r²SCAN+U+rVV10 run on CuCrF8 (P-1, no. 2) finished: largest atomic magnetic moment = 1.16 Bohr magnetons, saturation magnetization = 0.09 T, energy of the lowest non-ferromagnetic order relative to the ferromagnetic state = -61 meV per magnetic atom
r²SCAN run on MnBe3 (Pmm2, no. 25) finished: largest atomic magnetic moment = 3.01 Bohr magnetons, saturation magnetization = 0.00 T, spin polarization ratio at the Fermi energy (absolute value) = 0.00 %, energy of the lowest non-ferromagnetic order relative to the ferromagnetic state = -137 meV per magnetic atom
r²SCAN+rVV10 run on MnZrSe3 (Fddd) finished: largest atomic magnetic moment = 4.32 Bohr magnetons, saturation magnetization = 0.00 T, energy of the lowest non-ferromagnetic order relative to the ferromagnetic state = -42 meV per magnetic atom
r²SCAN run on Sc4Si3 (P1, no. 1) (remark: the magnetic order is undecided) finished: largest atomic magnetic moment = 0.15 Bohr magnetons, saturation magnetization = 0.00 T, spin polarization ratio at the Fermi energy (absolute value) = 0.00 %, energy of the lowest non-ferromagnetic order relative to the ferromagnetic state = 0.0 meV per magnetic atom
r²SCAN+rVV10 run on Cr2SnTe5 (P21/m, no. 11) (remark: the magnetic order is undecided) finished: largest atomic magnetic moment = 3.13 Bohr magnetons, saturation magnetization = 0.00 T, spin polarization ratio at the Fermi energy (absolute value) = 0.00 %, energy of the lowest non-ferromagnetic order relative to the ferromagnetic state = -3 meV per magnetic atom
r²SCAN run on LuMn4Si2 (P42/mnm, no. 136) finished: largest atomic magnetic moment = 3.28 Bohr magnetons, saturation magnetization = 0.00 T, spin polarization ratio at the Fermi energy (absolute value) = 0.00 %, energy of the lowest non-ferromagnetic order relative to the ferromagnetic state = -214 meV per magnetic atom
r²SCAN run on FeRhAl2 (I4/mmm, no. 139) finished: largest atomic magnetic moment = 2.15 Bohr magnetons, saturation magnetization = 0.00 T, spin polarization ratio at the Fermi energy (absolute value) = 0.00 %
r²SCAN run on BeNiCr2O5 (Pbam, no. 55) finished: largest atomic magnetic moment = 2.46 Bohr magnetons, saturation magnetization = 0.14 T, energy of the lowest non-ferromagnetic order relative to the ferromagnetic state = -37 meV per magnetic atom
r²SCAN+U run on Cu3MnGa2Rh2O9 (P-6m2, no. 187) (remark: the magnetic order is undecided) finished: largest atomic magnetic moment = 2.94 Bohr magnetons, saturation magnetization = 0.00 T
r²SCAN+U+rVV10 run on Sn2VO6 (Pmn21) (remark: the magnetic order is undecided) finished: largest atomic magnetic moment = 0.81 Bohr magnetons, saturation magnetization = 0.11 T, energy of the lowest non-ferromagnetic order relative to the ferromagnetic state = 0.0 meV per magnetic atom
r²SCAN+U run on CuBeO2 (P41212, no. 92) finished: largest atomic magnetic moment = 0.68 Bohr magnetons, saturation magnetization = 0.33 T, energy of the lowest non-ferromagnetic order relative to the ferromagnetic state = 2 meV per magnetic atom
r²SCAN run on Mn2Ni3Si3 (Im-3m) (remark: the magnetic order is undecided) finished: largest atomic magnetic moment = 3.20 Bohr magnetons, saturation magnetization = 0.00 T, spin polarization ratio at the Fermi energy (absolute value) = 0.00 %, energy of the lowest non-ferromagnetic order relative to the ferromagnetic state = -43 meV per magnetic atom
r²SCAN+rVV10 run on Ni2MoS5 (P3m1, no. 156) finished: largest atomic magnetic moment = 0.90 Bohr magnetons, saturation magnetization = 0.01 T, spin polarization ratio at the Fermi energy (absolute value) = 38 %
r²SCAN+U run on CuCdO2 (I4/mcm, no. 140) finished: largest atomic magnetic moment = 0.58 Bohr magnetons, saturation magnetization = 0.00 T, energy of the lowest non-ferromagnetic order relative to the ferromagnetic state = -167 meV per magnetic atom
r²SCAN+U+rVV10 run on AgFeO(SeO3) (P21/c, no. 14) finished: largest atomic magnetic moment = 3.87 Bohr magnetons, saturation magnetization = 0.00 T, energy of the lowest non-ferromagnetic order relative to the ferromagnetic state = -155 meV per magnetic atom
r²SCAN+U run on NiUO4 (I41md) finished: largest atomic magnetic moment = 1.69 Bohr magnetons, saturation magnetization = 0.00 T, energy of the lowest non-ferromagnetic order relative to the ferromagnetic state = -3 meV per magnetic atom
r²SCAN+rVV10 run on CuMgNiCoSe4 (P63/mmc) finished: largest atomic magnetic moment = 1.06 Bohr magnetons, saturation magnetization = 0.00 T, spin polarization ratio at the Fermi energy (absolute value) = 0.00 %, energy of the lowest non-ferromagnetic order relative to the ferromagnetic state = -53 meV per magnetic atom
r²SCAN run on NaMo(PO4)F (C2/c) finished: largest atomic magnetic moment = 1.66 Bohr magnetons, saturation magnetization = 0.00 T, energy of the lowest non-ferromagnetic order relative to the ferromagnetic state = -12.6 meV per magnetic atom
r²SCAN run on K3Ti4(CN2)8 (P-3m1, no. 164) (remark: the magnetic order is undecided) finished: largest atomic magnetic moment = 0.62 Bohr magnetons, saturation magnetization = 0.09 T, spin polarization ratio at the Fermi energy (absolute value) = 100 %, energy of the lowest non-ferromagnetic order relative to the ferromagnetic state = 0.0 meV per magnetic atom
r²SCAN+rVV10 run on NbWS5 (Pm) finished: largest atomic magnetic moment = 0.08 Bohr magnetons, saturation magnetization = 0.00 T, spin polarization ratio at the Fermi energy (absolute value) = 1 %
r²SCAN+U run on Cr3V5O12 (I213, no. 199) (remark: the magnetic order is undecided) finished: largest atomic magnetic moment = 2.48 Bohr magnetons, saturation magnetization = 1.08 T, energy of the lowest non-ferromagnetic order relative to the ferromagnetic state = 0.7 meV per magnetic atom
r²SCAN run on Pt2IrO6 (P42/mnm) finished: largest atomic magnetic moment = 0.38 Bohr magnetons, saturation magnetization = 0.00 T, spin polarization ratio at the Fermi energy (absolute value) = 0.00 %, energy of the lowest non-ferromagnetic order relative to the ferromagnetic state = -15.2 meV per magnetic atom
r²SCAN run on FeGaAl (Cm, no. 8) finished: largest atomic magnetic moment = 1.98 Bohr magnetons, saturation magnetization = 0.00 T, spin polarization ratio at the Fermi energy (absolute value) = 0.00 %, energy of the lowest non-ferromagnetic order relative to the ferromagnetic state = -6 meV per magnetic atom
r²SCAN run on Co3Pt2O7 (P3, no. 143) finished: largest atomic magnetic moment = 2.54 Bohr magnetons, saturation magnetization = 0.11 T, spin polarization ratio at the Fermi energy (absolute value) = 57 %, energy of the lowest non-ferromagnetic order relative to the ferromagnetic state = 6 meV per magnetic atom